Relaxed structures from a DFT study of the reaction SnCl4(g) + H* → SnCl3* + HCl(g) (exchange with a surface group; the two bonds swap partners) at a surface Ge atom on H-covered Ge(001)-2×1

They can include metastable forms and reference structures, such as a clean host or a free molecule. Learned potentials proposed many of the starting structures, and made any amorphous part.

A slab (Cl4Ge112H48Sn), relaxed in r2SCAN+rVV10 with the first 64 atoms held:
165
Lattice="16.001 0 0 0 16.001 0 0 0 27.5" pbc="T T F"
H 2 0.829 6
H 6 0.829 6
H 10.001 0.829 6
H 14.001 0.829 6
H 2 3.171 6
H 6 3.171 6
H 10.001 3.171 6
H 14.001 3.171 6
H 2 4.829 6
H 6 4.829 6
H 10.001 4.829 6
H 14.001 4.829 6
H 2 7.171 6
H 6 7.171 6
H 10.001 7.171 6
H 14.001 7.171 6
H 2 8.83 6
H 6 8.83 6
H 10.001 8.83 6
H 14.001 8.83 6
H 2 11.172 6
H 6 11.172 6
H 10.001 11.172 6
H 14.001 11.172 6
H 2 12.83 6
H 6 12.83 6
H 10.001 12.83 6
H 14.001 12.83 6
H 2 15.172 6
H 6 15.172 6
H 10.001 15.172 6
H 14.001 15.172 6
Ge 2 2 7
Ge 6 2 7
Ge 10.001 2 7
Ge 14.001 2 7
Ge 2 6 7
Ge 6 6 7
Ge 10.001 6 7
Ge 14.001 6 7
Ge 2 10.001 7
Ge 6 10.001 7
Ge 10.001 10.001 7
Ge 14.001 10.001 7
Ge 2 14.001 7
Ge 6 14.001 7
Ge 10.001 14.001 7
Ge 14.001 14.001 7
Ge 0 2 8.414
Ge 4 2 8.414
Ge 8.001 2 8.414
Ge 12.001 2 8.414
Ge 0 6 8.414
Ge 4 6 8.414
Ge 8.001 6 8.414
Ge 12.001 6 8.414
Ge 0 10.001 8.414
Ge 4 10.001 8.414
Ge 8.001 10.001 8.414
Ge 12.001 10.001 8.414
Ge 0 14.001 8.414
Ge 4 14.001 8.414
Ge 8.001 14.001 8.414
Ge 12.001 14.001 8.414
Ge 4.031 0 9.822
Ge 7.969 0 9.822
Ge 12.033 0 9.822
Ge 15.969 0 9.823
Ge 4.03 4 9.822
Ge 7.968 4 9.822
Ge 12.033 4 9.822
Ge 15.969 4 9.822
Ge 4.031 8 9.823
Ge 7.969 8.001 9.823
Ge 12.031 8 9.824
Ge 15.968 8.001 9.823
Ge 4.03 12.001 9.822
Ge 7.969 12.001 9.822
Ge 12.033 12.001 9.822
Ge 15.97 12.001 9.822
Ge 2 0 11.149
Ge 10.003 0 11.147
Ge 1.999 4 11.15
Ge 10.001 3.998 11.146
Ge 10.001 12.003 11.146
Ge 1.999 8 11.15
Ge 10 8.001 11.152
Ge 2 12 11.15
Ge 5.999 0 11.318
Ge 14 0 11.322
Ge 5.999 3.999 11.319
Ge 14.001 4 11.321
Ge 6 8.001 11.32
Ge 13.999 8.001 11.323
Ge 5.999 12.002 11.319
Ge 14.002 12.001 11.321
Ge 1.999 2 12.513
Ge 10.002 1.999 12.511
Ge 1.999 6 12.513
Ge 10.001 5.996 12.511
Ge 2 10 12.514
Ge 10.002 10.006 12.512
Ge 2 14.001 12.513
Ge 10.002 14.002 12.51
Ge 5.999 1.999 12.78
Ge 13.999 2 12.785
Ge 5.997 6 12.781
Ge 14 5.998 12.784
Ge 5.997 10.002 12.781
Ge 14.001 10.003 12.785
Ge 5.999 14.001 12.781
Ge 13.999 14 12.785
Ge 0.118 2 14.073
Ge 3.882 1.999 14.072
Ge 8.118 1.999 14.065
Ge 11.88 2.001 14.075
Ge 0.117 6 14.074
Ge 3.881 6 14.073
Ge 8.115 5.99 14.068
Ge 11.881 5.996 14.073
Ge 0.119 10.001 14.074
Ge 3.882 10 14.074
Ge 8.116 10.013 14.068
Ge 11.882 10.006 14.075
Ge 0.118 14.001 14.073
Ge 3.883 14 14.072
Ge 8.118 14.002 14.066
Ge 11.88 14 14.075
Ge 0.753 0 15.333
Ge 3.248 -0.001 15.333
Ge 8.75 0 15.328
Ge 11.244 0 15.334
Ge 0.753 3.999 15.334
Ge 3.248 3.999 15.334
Ge 8.746 3.993 15.336
Ge 11.242 3.999 15.34
Ge 0.753 8 15.335
Ge 3.249 8 15.336
Ge 8.763 8.001 15.299
Ge 11.26 8.001 15.331
Ge 0.754 12.001 15.335
Ge 3.249 12.001 15.335
Ge 8.746 12.009 15.338
Ge 11.242 12.003 15.341
H 8.185 8.002 16.729
H 0.217 -0.001 16.775
H 3.785 0 16.774
H 8.209 -0.001 16.769
H 11.779 0 16.777
H 0.217 3.998 16.776
H 3.785 4 16.775
H 8.191 3.977 16.769
H 11.782 3.997 16.781
H 0.215 8 16.776
H 3.787 8 16.778
H 11.802 8 16.767
H 0.216 12.001 16.776
H 3.786 12.001 16.776
H 8.192 12.022 16.771
H 11.782 12.008 16.782
Cl 9.832 6.074 18.546
Cl 9.858 9.907 18.547
Cl 6.609 8.015 19.164
Sn 8.897 7.997 19.408
Cl 9.337 7.991 21.667
